{"compound": "amorphous multicomponent oxide with In, Ga and Zn cations in a mole ratio of 2:1:1", "system": "O atom (bonded to 3 In and 1 Ga; 3.29 Å from the defect) at an O vacancy holding two H (charge +2; as one H on metal and a hydroxyl; the missing O was bonded to 3 In and 1 Zn; nearest metals Zn at 1.8 Å, In at 2.1 Å, In at 2.4 Å, In at 2.4 Å and Ga at 3.8 Å)", "method": "DFT-r2SCAN", "remark": "not checked against measurements; a learned potential made the glass; without the cell's charged background, about 0.2 eV higher per unit of positive charge; with the core hole its sign may differ", "initial-state ΔBE(O 1s) vs. the O mean in the defect-free film [eV]": -0.43, "initial-state O 1s core-level binding energy shift relative to the same atom in the defect-free structure [eV]": 0.17}
{"compound": "In-Zn-O in the amorphous phase (In:Zn at. ratio 1:3)", "system": "O atom (bonded to 2 In and 2 Zn; 3.51 Å from the defect) at interstitial H (charge -1; as H on metal; nearest metals Zn at 1.7 Å, Zn at 1.8 Å, In at 2.7 Å, Zn at 2.7 Å and Zn at 2.9 Å)", "method": "DFT-r2SCAN", "remark": "not checked against measurements; a learned potential made the glass; usually not the lowest form at this charge; without the cell's charged background, about 0.2 eV higher per unit of positive charge; with the core hole its sign may differ", "initial-state ΔBE(O 1s) vs. the O mean in the defect-free film [eV]": 0.20, "initial-state O 1s core-level binding energy shift relative to the same atom in the defect-free structure [eV]": -0.25}
{"compound": "amorphous In-Ga-Zn oxide (In:Ga:Zn = 1:4:1)", "system": "O atom (bonded to 2 Ga and 1 Zn; 3.18 Å from the defect) at an O vacancy holding one H (charge +1; as H on metal; the missing O was bonded to 1 In and 2 Ga; nearest metals Ga at 1.9 Å, In at 2.5 Å, Ga at 2.9 Å, Ga at 2.9 Å and Ga at 3.3 Å)", "method": "DFT-r2SCAN", "remark": "not checked against measurements; a learned potential made the glass; without the cell's charged background, about 0.2 eV higher per unit of positive charge; with the core hole its sign may differ", "initial-state ΔBE(O 1s) vs. the O mean in the defect-free film [eV]": 0.25, "initial-state O 1s core-level binding energy shift relative to the same atom in the defect-free structure [eV]": 0.23}
{"compound": "amorphous In-Ga oxide (In:Ga = 1:2)", "system": "O atom (bonded to 2 In and 1 Ga; 2.03 Å from the defect) at an O vacancy (charge 0; the missing O was bonded to 4 In; nearest metals In at 1.9 Å, In at 2.1 Å, In at 2.2 Å, Ga at 3.3 Å and In at 3.6 Å)", "method": "DFT-r2SCAN", "remark": "not checked against measurements; a learned potential made the glass; with the core hole its sign may differ", "initial-state ΔBE(O 1s) vs. the O mean in the defect-free film [eV]": -0.21, "initial-state O 1s core-level binding energy shift relative to the same atom in the defect-free structure [eV]": 0.17}
{"compound": "underdense amorphous InGaZnO4 of density 5.24 g/cm³", "system": "O atom (bonded to 4 In; 3.50 Å from the defect) at interstitial H (charge +1; as a hydroxyl; nearest metals Ga at 2.4 Å, In at 2.6 Å, Zn at 3.2 Å, Zn at 3.4 Å and Ga at 3.8 Å)", "method": "DFT-r2SCAN", "remark": "not checked against measurements; a learned potential made the glass; the structure isn't a minimum in HSE06; without the cell's charged background, about 0.2 eV higher per unit of positive charge; with the core hole its sign may differ", "initial-state ΔBE(O 1s) vs. the O mean in the defect-free film [eV]": 0.45, "initial-state O 1s core-level binding energy shift relative to the same atom in the defect-free structure [eV]": 0.51}
{"compound": "amorphous multicomponent oxide with In, Ga and Zn cations in a mole ratio of 2:2:1", "system": "O atom (bonded to 3 Ga; 3.17 Å from the defect) at interstitial H (charge +1; as a hydroxyl; nearest metals Ga at 2.3 Å, Ga at 2.5 Å, Ga at 2.5 Å, In at 2.6 Å and Zn at 3.0 Å)", "method": "DFT-r2SCAN", "remark": "not checked against measurements; a learned potential made the glass; without the cell's charged background, about 0.2 eV higher per unit of positive charge; with the core hole its sign may differ", "initial-state ΔBE(O 1s) vs. the O mean in the defect-free film [eV]": 0.12, "initial-state O 1s core-level binding energy shift relative to the same atom in the defect-free structure [eV]": 0.34}
{"compound": "amorphous multicomponent oxide with In, Ga and Zn cations in a mole ratio of 10:1:1", "system": "O atom (bonded to 4 In; 3.70 Å from the defect) at an O vacancy holding two H (charge +2; as one H on metal and a hydroxyl; the missing O was bonded to 4 In; nearest metals In at 2.1 Å, In at 2.2 Å, In at 2.3 Å, In at 2.3 Å and In at 3.4 Å)", "method": "DFT-r2SCAN", "remark": "not checked against measurements; a learned potential made the glass; without the cell's charged background, about 0.2 eV higher per unit of positive charge; with the core hole its sign may differ", "initial-state ΔBE(O 1s) vs. the O mean in the defect-free film [eV]": -0.09, "initial-state O 1s core-level binding energy shift relative to the same atom in the defect-free structure [eV]": -0.06}
{"compound": "In-Ga-O in the amorphous phase (In:Ga at. ratio 3:1)", "system": "O atom (bonded to 1 In and 2 Ga; 1.71 Å from the defect) at interstitial H (charge +1; as a hydroxyl; nearest metals In at 2.5 Å, In at 2.7 Å, In at 2.7 Å, Ga at 2.8 Å and Ga at 2.9 Å)", "method": "DFT-r2SCAN", "remark": "not checked against measurements; a learned potential made the glass; includes a lasting rearrangement of the glass; without the cell's charged background, about 0.2 eV higher per unit of positive charge; with the core hole its sign may differ", "initial-state ΔBE(O 1s) vs. the O mean in the defect-free film [eV]": -0.01, "initial-state O 1s core-level binding energy shift relative to the same atom in the defect-free structure [eV]": 0.26}
{"compound": "In-Ga-O in the amorphous phase (In:Ga at. ratio 2:1)", "system": "O atom (bonded to 2 In and 1 Ga; 3.22 Å from the defect) at interstitial H (charge -1; as H on metal; nearest metals In at 1.9 Å, In at 2.0 Å, In at 2.4 Å, Ga at 2.7 Å and Ga at 3.2 Å)", "method": "DFT-r2SCAN", "remark": "not checked against measurements; a learned potential made the glass; usually not the lowest form at this charge; without the cell's charged background, about 0.2 eV higher per unit of positive charge; with the core hole its sign may differ", "initial-state ΔBE(O 1s) vs. the O mean in the defect-free film [eV]": -0.54, "initial-state O 1s core-level binding energy shift relative to the same atom in the defect-free structure [eV]": 0.09}
{"compound": "amorphous multicomponent oxide with In, Ga and Zn cations in a mole ratio of 1:3:2", "system": "O atom (bonded to 2 Ga and 2 Zn; 3.55 Å from the defect) at interstitial H (charge +1; as a hydroxyl; nearest metals Zn at 2.4 Å, Zn at 2.5 Å, Ga at 2.6 Å, Zn at 2.7 Å and In at 2.7 Å)", "method": "DFT-r2SCAN", "remark": "not checked against measurements; a learned potential made the glass; without the cell's charged background, about 0.2 eV higher per unit of positive charge; with the core hole its sign may differ", "initial-state ΔBE(O 1s) vs. the O mean in the defect-free film [eV]": 0.31, "initial-state O 1s core-level binding energy shift relative to the same atom in the defect-free structure [eV]": 0.11}
{"compound": "In-Ga-O in the amorphous phase (In:Ga at. ratio 1:5)", "system": "O atom (bonded to 3 Ga; 2.77 Å from the defect) at an O vacancy (charge +2; the missing O was bonded to 3 Ga; nearest metals Ga at 2.0 Å, Ga at 2.1 Å, Ga at 2.5 Å, In at 3.0 Å and Ga at 3.3 Å)", "method": "DFT-r2SCAN", "remark": "not checked against measurements; a learned potential made the glass; without the cell's charged background, about 0.2 eV higher per unit of positive charge; with the core hole its sign may differ", "initial-state ΔBE(O 1s) vs. the O mean in the defect-free film [eV]": 0.40, "initial-state O 1s core-level binding energy shift relative to the same atom in the defect-free structure [eV]": 0.36}
{"compound": "Ga2O3 with an amorphous structure", "system": "O atom (bonded to 3 Ga; 2.55 Å from the defect) at an O vacancy holding one H (charge -1; as H on metal; the missing O was bonded to 3 Ga; nearest metals Ga at 1.6 Å, Ga at 1.6 Å, Ga at 2.1 Å, Ga at 3.3 Å and Ga at 3.4 Å)", "method": "DFT-r2SCAN", "remark": "not checked against measurements; a learned potential made the glass; metals trap two of the electrons, and in HSE06 such forms are almost never as stable as charge +1; without the cell's charged background, about 0.2 eV higher per unit of positive charge; with the core hole its sign may differ", "initial-state ΔBE(O 1s) vs. the O mean in the defect-free film [eV]": -0.64, "initial-state O 1s core-level binding energy shift relative to the same atom in the defect-free structure [eV]": -0.22}
{"compound": "amorphous multicomponent oxide with In, Ga and Zn cations in a mole ratio of 2:1:3", "system": "O atom (bonded to 2 In and 2 Zn; 2.82 Å from the defect) at interstitial H (charge -1; as a hydroxyl; nearest metals Ga at 2.4 Å, Zn at 2.5 Å, Zn at 2.5 Å, In at 2.5 Å and Zn at 2.6 Å)", "method": "DFT-r2SCAN", "remark": "not checked against measurements; a learned potential made the glass; it may ionize in a larger cell; metals trap two of the electrons, and in HSE06 such forms are almost never as stable as charge +1; includes a lasting rearrangement of the glass; without the cell's charged background, about 0.2 eV higher per unit of positive charge; with the core hole its sign may differ", "initial-state ΔBE(O 1s) vs. the O mean in the defect-free film [eV]": -0.36, "initial-state O 1s core-level binding energy shift relative to the same atom in the defect-free structure [eV]": -0.33}
{"compound": "In2O3 with an amorphous structure", "system": "O atom (bonded to 3 In; 1.92 Å from the defect) at interstitial H (charge -1; as a hydroxyl; nearest metals In at 2.7 Å, In at 2.8 Å, In at 2.9 Å, In at 3.0 Å and In at 3.1 Å)", "method": "DFT-r2SCAN", "remark": "not checked against measurements; a learned potential made the glass; it may ionize in a larger cell; metals trap two of the electrons, and in HSE06 such forms are almost never as stable as charge +1; without the cell's charged background, about 0.2 eV higher per unit of positive charge; with the core hole its sign may differ", "initial-state ΔBE(O 1s) vs. the O mean in the defect-free film [eV]": -0.24, "initial-state O 1s core-level binding energy shift relative to the same atom in the defect-free structure [eV]": 0.16}
{"compound": "amorphous multicomponent oxide with In, Ga and Zn cations in a mole ratio of 1:1:4", "system": "O atom (bonded to 3 In; to 3 In and 1 Zn without the defect; 3.19 Å from the defect) at interstitial H (charge -1; as H on metal; nearest metals In at 1.8 Å, Ga at 2.4 Å, Zn at 2.6 Å, Zn at 2.7 Å and Ga at 3.3 Å)", "method": "DFT-r2SCAN", "remark": "not checked against measurements; a learned potential made the glass; usually not the lowest form at this charge; without the cell's charged background, about 0.2 eV higher per unit of positive charge; with the core hole its sign may differ", "initial-state ΔBE(O 1s) vs. the O mean in the defect-free film [eV]": -0.13, "initial-state O 1s core-level binding energy shift relative to the same atom in the defect-free structure [eV]": -0.33}
{"compound": "amorphous multicomponent oxide with In, Ga and Zn cations in a mole ratio of 3:1:2", "system": "O atom (bonded to 4 Zn; 3.54 Å from the defect) at an O vacancy (charge +2; the missing O was bonded to 2 In and 2 Zn; nearest metals Zn at 1.9 Å, In at 2.2 Å, In at 2.3 Å, Zn at 2.5 Å and In at 3.6 Å)", "method": "DFT-r2SCAN", "remark": "not checked against measurements; a learned potential made the glass; without the cell's charged background, about 0.2 eV higher per unit of positive charge; with the core hole its sign may differ", "initial-state ΔBE(O 1s) vs. the O mean in the defect-free film [eV]": 0.26, "initial-state O 1s core-level binding energy shift relative to the same atom in the defect-free structure [eV]": -0.17}
{"compound": "amorphous multicomponent oxide with In, Ga and Zn cations in a mole ratio of 3:1:1", "system": "O atom (bonded to 3 In and 1 Zn; 3.29 Å from the defect) at interstitial H (charge -1; as H on metal; nearest metals In at 1.7 Å, In at 2.1 Å, In at 3.1 Å, In at 3.5 Å and Ga at 4.0 Å)", "method": "DFT-r2SCAN", "remark": "not checked against measurements; a learned potential made the glass; usually not the lowest form at this charge; includes a lasting rearrangement of the glass; without the cell's charged background, about 0.2 eV higher per unit of positive charge; with the core hole its sign may differ", "initial-state ΔBE(O 1s) vs. the O mean in the defect-free film [eV]": -0.04, "initial-state O 1s core-level binding energy shift relative to the same atom in the defect-free structure [eV]": -0.09}
{"compound": "amorphous multicomponent oxide with In, Ga and Zn cations in a mole ratio of 1:3:6", "system": "O atom (bonded to 1 In, 1 Ga and 2 Zn; to 1 In, 1 Ga and 1 Zn without the defect; 3.15 Å from the defect) at an O vacancy (charge 0; the missing O was bonded to 1 In, 1 Ga and 2 Zn; nearest metals Ga at 1.7 Å, Zn at 1.7 Å, Zn at 1.9 Å, In at 2.8 Å and Ga at 3.5 Å)", "method": "DFT-r2SCAN", "remark": "not checked against measurements; a learned potential made the glass; with the core hole its sign may differ", "initial-state ΔBE(O 1s) vs. the O mean in the defect-free film [eV]": -0.12, "initial-state O 1s core-level binding energy shift relative to the same atom in the defect-free structure [eV]": -0.12}
{"compound": "amorphous multicomponent oxide with In, Ga and Zn cations in a mole ratio of 1:1:2", "system": "O atom (bonded to 2 In and 1 Zn; 3.82 Å from the defect) at interstitial H (charge +1; as a hydroxyl; nearest metals Zn at 2.3 Å, In at 2.5 Å, Zn at 2.6 Å, In at 2.7 Å and Zn at 3.2 Å)", "method": "DFT-r2SCAN", "remark": "not checked against measurements; a learned potential made the glass; without the cell's charged background, about 0.2 eV higher per unit of positive charge; with the core hole its sign may differ", "initial-state ΔBE(O 1s) vs. the O mean in the defect-free film [eV]": -0.76, "initial-state O 1s core-level binding energy shift relative to the same atom in the defect-free structure [eV]": -0.28}
{"compound": "amorphous In-Ga-Zn oxide (In:Ga:Zn = 1:2:1)", "system": "O atom (bonded to 1 In and 2 Ga; 2.84 Å from the defect) at an O vacancy holding one H (charge -1; as H on metal; the missing O was bonded to 1 In, 2 Ga and 1 Zn; nearest metals Ga at 1.8 Å, In at 2.0 Å, In at 2.2 Å, Zn at 2.5 Å and In at 3.2 Å)", "method": "DFT-r2SCAN", "remark": "not checked against measurements; a learned potential made the glass; the structure isn't a minimum in HSE06; metals trap two of the electrons, and in HSE06 such forms are almost never as stable as charge +1; without the cell's charged background, about 0.2 eV higher per unit of positive charge; with the core hole its sign may differ", "initial-state ΔBE(O 1s) vs. the O mean in the defect-free film [eV]": -0.23, "initial-state O 1s core-level binding energy shift relative to the same atom in the defect-free structure [eV]": -0.17}
{"compound": "amorphous Ga-Zn oxide (Ga:Zn = 1:5)", "system": "O atom (neighbours Zn at 1.96 Å (which has 4 O), Zn at 1.97 Å (4 O), Zn at 1.99 Å (3 O), Zn at 2.02 Å (5 O); 2.98 Å from the defect) at interstitial H (charge -1; as H on metal; nearest metals Zn at 1.7 Å, Zn at 1.8 Å, Zn at 2.6 Å, Zn at 3.3 Å and Zn at 3.3 Å)", "method": "DFT-r2SCAN", "remark": "not checked against measurements; a learned potential made the glass; usually not the lowest form at this charge; without the cell's charged background, about 0.2 eV higher per unit of positive charge; with the core hole its sign may differ", "initial-state ΔBE(O 1s) vs. the O mean in the defect-free film [eV]": 0.05, "initial-state O 1s core-level binding energy shift relative to the same atom in the defect-free structure [eV]": -0.21}
{"compound": "amorphous multicomponent oxide with In, Ga and Zn cations in a mole ratio of 5:1:6", "system": "O atom (bonded to 2 In and 2 Zn; 2.63 Å from the defect) at interstitial H (charge +1; as a hydroxyl; nearest metals Zn at 2.6 Å, Zn at 2.6 Å, In at 2.6 Å, Zn at 2.8 Å and Zn at 2.8 Å)", "method": "DFT-r2SCAN", "remark": "not checked against measurements; a learned potential made the glass; includes a lasting rearrangement of the glass; without the cell's charged background, about 0.2 eV higher per unit of positive charge; with the core hole its sign may differ", "initial-state ΔBE(O 1s) vs. the O mean in the defect-free film [eV]": 0.20, "initial-state O 1s core-level binding energy shift relative to the same atom in the defect-free structure [eV]": 0.05}
{"compound": "amorphous multicomponent oxide with In, Ga and Zn cations in a mole ratio of 5:1:3", "system": "O atom (bonded to 3 In and 1 Zn; 3.12 Å from the defect) (the lower in shift of 2 such) at an O vacancy holding one H (charge +1; as H on metal; the missing O was bonded to 3 In and 1 Zn; nearest metals In at 2.0 Å, In at 2.4 Å, In at 2.5 Å, Zn at 2.9 Å and In at 3.4 Å)", "method": "DFT-r2SCAN", "remark": "not checked against measurements; a learned potential made the glass; the structure isn't a minimum in HSE06; without the cell's charged background, about 0.2 eV higher per unit of positive charge; with the core hole its sign may differ", "initial-state ΔBE(O 1s) vs. the O mean in the defect-free film [eV]": 0.08, "initial-state O 1s core-level binding energy shift relative to the same atom in the defect-free structure [eV]": -0.11}
{"compound": "amorphous Ga-Zn oxide (Ga:Zn = 1:1)", "system": "O atom (bonded to 1 Ga and 2 Zn; 2.97 Å from the defect) at interstitial H (charge -1; as a hydroxyl; nearest metals Zn at 2.3 Å, Ga at 2.3 Å, Ga at 2.5 Å, Ga at 3.2 Å and Zn at 3.3 Å)", "method": "DFT-r2SCAN", "remark": "not checked against measurements; a learned potential made the glass; it may ionize in a larger cell; metals trap two of the electrons, and in HSE06 such forms are almost never as stable as charge +1; includes a lasting rearrangement of the glass; without the cell's charged background, about 0.2 eV higher per unit of positive charge; with the core hole its sign may differ", "initial-state ΔBE(O 1s) vs. the O mean in the defect-free film [eV]": -0.13, "initial-state O 1s core-level binding energy shift relative to the same atom in the defect-free structure [eV]": 0.28}
{"compound": "Ga-Zn-O in the amorphous phase (Ga:Zn at. ratio 5:1)", "system": "O atom (bonded to 3 Ga; 2.80 Å from the defect) at interstitial H (charge -1; as a hydroxyl; nearest metals Ga at 2.4 Å, Ga at 2.4 Å, Zn at 2.9 Å, Ga at 2.9 Å and Ga at 3.3 Å)", "method": "DFT-r2SCAN", "remark": "not checked against measurements; a learned potential made the glass; metals trap two of the electrons, and in HSE06 such forms are almost never as stable as charge +1; without the cell's charged background, about 0.2 eV higher per unit of positive charge; with the core hole its sign may differ", "initial-state ΔBE(O 1s) vs. the O mean in the defect-free film [eV]": -0.28, "initial-state O 1s core-level binding energy shift relative to the same atom in the defect-free structure [eV]": 0.19}